First-principles data

1. hexagonal GaN, complex formed by a manganese dopant on a gallium site and a phosphorus dopant on a nitrogen site, charge 0, spin 2, about C3v symmetry, nucleus: P with 1 Mn at 2.24 Å and 3 Ga at 2.24 Å, part of the defect, 2.24 Å from the atom with the most spin: HSE atomic spin population (Voronoi partitioning) -0.185 electrons, s contribution to the site's PAW-sphere spin magnetisation -0.015 electrons, p-orbital spin population in the atom's PAW sphere -0.133 electrons, d-projected spin magnetization within the atom's PAW sphere 0.014 electrons
2. rock-salt ZnO with 4 Be for Zn in 16 formula units, one quasi-random cell, stress-free, space group P1, pseudocubic axes a ≤ b ≤ c, single domain at 0 K and fixed strain: r2SCAN+rVV10 with PBEsol's Born charges and ε∞ (remark: this method missed its lab check; the rock-salt cell is probably only metastable; the rock-salt cell is far from its ideal form; functionals give different forms of the rock-salt cell) average total (electronic + ionic) dielectric constant 24.5, static relative permittivity along the a axis 16.0, ε<sub>b</sub>(0) 22.7, static dielectric tensor component ε<sub>cc</sub> 34.8
3. Al(CH<sub>3</sub>)<sub>2</sub> adsorbed on Al/Ni-terminated NiAl(110) precovered with 3.0 (EtCp) per nm², periodic surface cell of 1.64 square nanometres: r2SCAN+rVV10//rev-vdW-DF2 (remark: the same calculation in rev-vdW-DF2 missed its lab check on clean surfaces; the clean surface's cell may differ in width) E<sub>ads</sub> − E<sub>ads</sub>(clean surface), positive if weaker 0.73 eV
4. monolayer AlSe (GaSe type) on monolayer PtSe<sub>2</sub>, antiparallel-stacked, AbC BaaB, site order bottom to top, uppercase = anion, coherently strained layers: rev-vdW-DF2 (remark: not checked against measurements; sensitive to the choice of valence shells) energy relative to AbC AccA stacking -1.17 meV per unit cell, perpendicular distance between facing atomic planes of neighbouring layers 3.115 Å
5. amorphous In-Zn-O with In:Zn = 5:1, O atom (bonded to 3 In and 1 Zn at 2.11 to 2.19 Å), non-defective cell, melt-quench realization 3: r²SCAN (remark: such values missed their lab check; a learned potential made the glass) ¹⁷O C_Q -1.11 MHz, quadrupole asymmetry parameter η 0.69
6. grain-boundary diffusion of F along the Σ11 (113)[1-10] symmetric tilt boundary of fcc Ir: r²SCAN (remark: this method missed its lab check) energy of substitutional F above the most favourable F configuration there 0.00 eV, excess energy of the F_Ir–V_Ir defect complex over the most favorable F state there 0.60 eV, ΔE(F_i) relative to the most stable F state there 2.24 eV
7. beta-Si<sub>3</sub>N<sub>4</sub> in P6<sub>3</sub>/m, hexagonal, carbon dopant on a silicon site, total magnetic moment 0 μB for q = 0 and 1 μB for q = -1: HISS (remark: one charge is never the lowest (negative U); such values missed their lab check) vertical defect-to-conduction-band transition energy, initial charge -1 3.72 eV, E<sub>em</sub>^vert (h⁺ capture, initial q = -1) 2.90 eV
8. reaction Ti(N(CH3)2)2Cl2(g) + 1/2 [AlCl3]2(g) + 5/2 H2(g) → TiAl(s) + HN(CH3)2(g) + CH3NCH2(g) + 5 HCl(g): RPBE//rev-vdW-DF2 (remark: this method missed its lab check, putting depositions too far uphill) electronic reaction energy ΔE<sub>r</sub> 7.02 eV, ΔG<sub>rxn</sub> (200 °C, each gas at 1 bar) 4.85 eV, ΔG<sub>rxn</sub> (300 °C, each gas at 1 bar) 4.43 eV, ΔG<sub>rxn</sub> (400 °C, each gas at 1 bar) 4.00 eV
9. Mo(110), with half a layer of O in threefold hollows (2×1), then modified (added F: 7.2 per nm²), recoil ejection of F from the surface, kick along the outward normal to the F atom, which has 3 F-Mo bonds to the surface and lies 0.02 Å below the highest atom, 1.12 nm² cell at 0 K: r²SCAN (remark: this method missed its lab check on differences between elements' cohesive energies) E<sub>removal</sub> (neutral F to infinite separation, unrelaxed) 4.87 eV
10. AlH2(hfac) adsorbed on Al/Cu-terminated θ-CuAl2(101), hfac: hexafluoroacetylacetonate: r2SCAN+rVV10//rev-vdW-DF2 (remark: the same calculation in rev-vdW-DF2 missed its lab check on binding energies) ΔG<sub>ads</sub> (harmonic approximation, 200 °C, 10 Pa) -0.90 eV, ΔG<sub>ads</sub> (harmonic approximation, 300 °C, 10 Pa) -0.59 eV, ΔG<sub>ads</sub> (harmonic approximation, 400 °C, 10 Pa) -0.28 eV
11. α-cristobalite SiO2(101) with 4.9 single silanols per nm², band of the Hf-O stretch of OH bonded to Hf (mixed with the Ti-O stretch of O bonded to C, Hf and Ti; Hf-O stretch of O bonded to Hf and Ti; 2 modes per cell) at the reacting site after the step Hf-O-H* + Ti(OMe)4 → Hf-O-Ti(OMe)3* + MeOH (earlier: HfCl4 binds at O-H and loses Cl as HCl, then H2O replaces the grafted group's Cl with OH, releasing HCl (three times)), 1.6 nm² cell: rev-vdW-DF2 (remark: such values missed their lab check in r2SCAN+rVV10; the product may have lower forms; less sure, as it couples to atoms that were held) intensity-weighted centroid of the harmonic frequencies 511 cm-1
12. Ti(N(CH3)2)3Cp adsorbed on N/Ti-terminated TiN(100): optB88-vdW//rev-vdW-DF2 (remark: the same calculation in rev-vdW-DF2 missed its lab check on binding energies) ΔG<sub>ads</sub> (harmonic approximation, 300 °C, 10 Pa) 0.79 eV, ΔG<sub>ads</sub> (harmonic approximation, 400 °C, 10 Pa) 1.15 eV
13. the aqueous cleavage of the In-O bond of In(OH)2(H2O)-OSn(OH)3 (a cluster model of an oxide of In, Ga, Zn or Sn, such as IGZO or ITO) by F⁻, 3 further explicit waters, etchant at 1 mol/L, a path on which the metal first binds the new group: r2SCAN-D4/SMD//B3LYP-D4 (remark: this method missed its lab check; the metal has fewer neighbors than in many solids, so may react far more easily than its film; the metal may hold too few waters; ωB97M-V's barriers on metals are below measured ones; forms with a further bridge, which can be much lower, were left out) largest free energy barrier at 25 °C measured from the reactants or any preceding minimum 38.5 kJ mol⁻¹, log10 of the reaction rate per bond in 1/s from the Eyring equation at 25 °C with 1 M etchant 6.1
14. Si(111), with one Cl on each top Si atom, one impact of a neutral 25 eV Ar atom, incident along the normal, on a line that passes 1.72 Å from Cl 2.1 Å above the top and 1.72 Å from Si at the top, slab at 0 K: r2SCAN molecular dynamics (remark: one trajectory, not a mean) max. Ar depth relative to the highest host atom (positive below, negative above) -0.58 Å, projectile–Cl d<sub>min</sub> over the whole run 2.03 Å, projectile–Si d<sub>min</sub> over the whole run 1.68 Å, maximum Si recoil energy in the slab 5.96 eV, maximum Cl recoil energy in the slab 4.09 eV
15. RhCl(PF3)2* dissociation into RhCl(PF3)* and PF3* on H-precovered Rh(111) (12.7 H/nm²), cell cross-section 1.57 nm^2: harmonic transition-state theory on rev-vdW-DF2 (remark: this method missed its lab check on clean surfaces' barriers; the barrier may be too high, as the path starts above the reactants' lowest state; may be too fast, as any rise to the separated fragments isn't counted) lg(k<sub>fwd</sub>/s⁻¹) at 200 °C 5.4, lg(k<sub>fwd</sub>/s⁻¹) at 300 °C 6.6, lg(k<sub>fwd</sub>/s⁻¹) at 400 °C 7.4, log10(s<sub>r</sub>) at 300 °C, with s<sub>r</sub> the reactive sticking coefficient without blocking by the layer 0.0
16. one S atom on free-standing monolayer h-BN with a four-atom hole (one N and its three neighbours), saddle-point configuration for penetration: rev-vdW-DF2 on r2SCAN+rVV10 geometries (remark: bonds of the sheet break open; the top is no saddle, but the path's highest minimum) net spin magnetic moment μ<sub>s</sub> 2 Bohr magnetons
17. Cr-doped rocksalt GaN with 4.17% of the cation sites substituted, zero stress, one Ga<sub>46</sub>Cr<sub>2</sub>N<sub>48</sub> special quasirandom structure (SQS): GGA-PBEsol (remark: the same calculation in r2SCAN+rVV10 missed its lab check) energy above the wurtzite phase 759.6 meV per formula unit
18. vitreous InGaZnO<sub>4</sub>, reaction Zn-O + H2 → Zn-H + H-O of one molecule with one Zn-O bond, attack on Zn in one ZnO4 unit, breaking a representative 1.99 Å bond to O with 3 Zn and 1 In neighbors at 107°, 108° and 126° to that bond: transition-state theory on r2SCAN+rVV10 (remark: not checked against measurements; a learned potential made the glass; other bonds change too; may be several orders of magnitude too high; the search is unsure in glasses with a metal; reducing the cations instead may be far more favourable; no tunnelling or back reaction) log10 of the first-order rate constant in s⁻¹ at 25 °C for a molecule adjacent to the bond 1.2, log10 of the reaction rate per bond in s⁻¹ at 25 °C, in equilibrium with the gas at 1 bar -19.6
19. amorphous In-Ga-Zn oxide (In:Ga:Zn = 2:1:2), In atom (bonded to 6 O; 3.72 Å from the defect) at an O vacancy holding one H (charge -1; as H on metal; the missing O was bonded to 2 In and 1 Ga; nearest metals Ga at 1.6 Å, In at 1.6 Å, In at 2.8 Å, Ga at 3.2 Å and Zn at 3.5 Å): HSE06 on r2SCAN geometries (remark: such values missed their lab check, which had only other elements; a learned potential made the glass; it may ionize in a larger cell; metals trap two of the electrons, and in HSE06 such forms are almost never as stable as charge +1) ¹¹⁵In quadrupolar coupling constant C_Q 188 MHz
20. Pb<sub>2</sub>ZrTiO<sub>6</sub> in R3m, rhombohedral, niobium dopant on a lead site, at the 3a Wyckoff position with 9 O nearest neighbours, average distance 2.77 Å: r²SCAN d<sub>NN</sub>(Nb–O) at q = +3 1.89 Å, Nb displacement from the ideal lattice site, charge state +3 0.80 Å, d<sub>NN</sub>(Nb–O) at q = +2 1.99 Å, Nb displacement from the ideal lattice site, charge state +2 0.81 Å, d<sub>NN</sub>(Nb–O) at q = +1 2.06 Å, Nb displacement from the ideal lattice site, charge state +1 0.98 Å
21. pristine MgO(100), ordered monolayer of the phosphonic acid C6H7O3P (R-PO(OH)2 → RPO3H* + H*, R = phenyl, H* on a surface anion), surface density 3.25 molecules per nm², 2 in each cell: optB88-vdW on rev-vdW-DF2 geometries (remark: not checked against measurements) energy of reaction per attached molecule starting from the unfunctionalised substrate and the gas (negative if downhill) -2.79 eV
22. the fifth transition state in the aqueous cleavage of the Ge-O bond of Ge(OH)F2-OSiH3 (a cluster model of SiGe's oxide) by H3PO4, 3 further explicit waters, etchant at 1 mol/L, associative path; at this point: Ge-O breaks: ωB97M-V/SMD//B3LYP-D4 WBI(Ge–O_leaving) 0.07, IAO atomic charge at the Ge centre 1.82 e, charge of the departing O atom in the intrinsic atomic orbital basis -0.89 e
23. vitreous Sc<sub>2</sub>O<sub>3</sub>, one He atom, lowest-energy site in one cell, centered 2.08 Å from the nearest atom of the pristine glass, shortest contact He–O 2.51 Å: r2SCAN on r2SCAN+rVV10 geometries (remark: not checked against measurements; a learned potential made the glass; bonds of the glass change) ΔE<sub>sol</sub> (free gas → dissolved state, negative if exothermic) 0.33 eV
24. the aqueous cleavage of the Ga-P bond of Ga(OH)2(H2O)-PH2 (a cluster model of GaP) by HF, 3 further explicit waters, etchant at 1 mol/L, direct path with no adduct: r2SCAN-D4/SMD//B3LYP-D4 (remark: this method missed its lab check; the metal has fewer neighbors than in many solids, so may react far more easily than its film; the metal may hold too few waters; ωB97M-V's barriers on metals are below measured ones) ΔG‡(25 °C, largest rise from reactants or any earlier minimum, incl. off-path) 63.1 kJ mol⁻¹, log10 of the reaction rate per bond in 1/s from the Eyring equation at 25 °C with 1 M etchant 1.7
25. periodic bulk crystal of NiF<sub>2</sub> in P42/mnm, etch reaction NiF2(s) + HNMe2(g) → NiF(NMe2)(g) + HF(g): RPBE//r2SCAN+rVV10 (remark: only r2SCAN+rVV10 has a lab check's verdict) overall reaction energy per removed atom 1.64 eV
26. rutile GeO2 in P42/mnm, Mn on Ge's site, charge 0, spin 3/2, about D2h symmetry, nucleus: O with 3 Ge at 1.87 to 1.91 Å, 3.45 Å from the atom with the most spin, mean of 4 alike: r2SCAN on HSE06 geometries eQV_zz/h at the ¹⁷O nucleus 7.82 MHz, atomic spin population (Voronoi partitioning) 0.005 electrons
27. CuAu-ordered GaAlAs<sub>2</sub> in P-4m2, tetragonal, cerium dopant on a gallium site, ordered alloy: HSE (remark: not checked against measurements) sole stable charge state 0.00 e
28. lone Au adatom on stepped Pd(111) at the B step (triangular microfacet): transition-state theory on r2SCAN+rVV10 with PBEsol's prefactor (remark: this method missed its lab check on barriers; the slab's magnetism may be an artefact; only a scale, as the barrier is under 3 kT) per-path rate constant for adatom hopping on the terrace at 250 °C 9e+10 s⁻¹, per-path rate constant for adatom hopping on the terrace at 400 °C 1.6e+11 s⁻¹
29. the gas-phase ion-pair formation e⁻ + SiCl(NMe2)2 → Si(NMe2)2⁺ + Cl⁻ + e⁻: CCSD(T)//ωB97X-D3(BJ) (remark: not checked against measurements) minimum energy thermochemically required for the reaction at 0 K 6.83 eV
30. hexagonal wurtzite ZnO(0001) surface hydroxylated with 5.6 bridge-bonded OH per nm², reaction O-H* + AlMe2(OiPr) → O-AlMe(OiPr)* + CH4 (first ligand exchange), 1.08 nm² simulation cell: r2SCAN+rVV10 (remark: the polar slab has an unscreened field) d(Al-O) of the new bond, product 1.78 Å
31. near-interfacial N_i defect in the SiO<sub>2</sub>-on-Si(001) structure (model #2), E<sub>F</sub> at the VBM of Si, vs. N<sub>2</sub> molecules, 1.3 Å into the Si from interface 1, bonded to 3 Si (charge +1) and 3 Si (charge -1): HISS (remark: one site in one model; not checked against measurements) defect formation energy in charge state +1 -1.14 eV
32. ZrN in Fm-3m, cubic, interstitial boron (B<sub>i</sub>) diffusion, at the energy minimum B displaces one N atom and sits on its lattice site: RPBE + harmonic transition-state theory on rescaled r2SCAN geometries and vibrations (remark: not checked against measurements; most of the impurity would be trapped at vacancies, so a measured diffusivity would be lower) log₁₀ D (D in m²/s) at 100 °C -39.4, log₁₀ D (D in m²/s) at 400 °C -24.8, log₁₀ D (D in m²/s) at 800 °C -18.0, effective activation energy of diffusivity, −k<sub>B</sub> d(ln D)/d(1/T), at 400 °C 2.43 eV, base-10 logarithm of the Arrhenius prefactor for diffusion in m²/s at 400 °C -6.6